First-principles data

compound & system & functional & remark & result \\
\hline
gaseous Ru(tfac)2 & tfac: trifluoroacetylacetonato & r2SCAN-D4//PBE0-D3(BJ) & - & ΔES–T (E_singlet − E_triplet) 64.0 kJ mol⁻¹ \\
gaseous Co(acac)(C4H6) & C4H6: butadiene, acac: acetylacetonato & ωB97M-V//PBE0-D3(BJ) & spin-contaminated; a ground state's spin is unsure & ΔES–T (E_singlet − E_triplet) 47.1 kJ mol⁻¹ \\
gaseous Ni(EtCp)2 & - & PBE0-D3(BJ)//ωB97X-D3(BJ) & the singlet is spin-contaminated, so the true gap may be twice this & ES − ET 39.2 kJ mol⁻¹ \\
gaseous RhH(NH2)Cl3 & - & PW6B95-D3(BJ)//ωB97X-D3(BJ) & the singlet is spin-contaminated, so the true gap may be twice this; a species has a lower, rearranged form & ES − ET 8.3 kJ mol⁻¹ \\
gaseous MoBr3I & - & ωB97M-V//ωB97X-D3(BJ) & the singlet is spin-contaminated, so the true gap may be twice this & ES − ET 33.6 kJ mol⁻¹ \\
gaseous NiH(EtCp) & - & r2SCAN-D4//ωB97X-D3(BJ) & the singlet is spin-contaminated, so the true gap may be twice this & ES − ET 26.2 kJ mol⁻¹ \\
gaseous Pd(iPrCp)2 & - & PBE0-D3(BJ) & a ground state's spin is unsure & ΔES–T (E_singlet − E_triplet) 0.3 kJ mol⁻¹ \\
gaseous Co(NH2)(CO)2 & - & ωB97M-V//ωB97X-D3(BJ) & the singlet is spin-contaminated, so the true gap may be twice this; a ground state's spin is unsure & ES − ET 24.8 kJ mol⁻¹ \\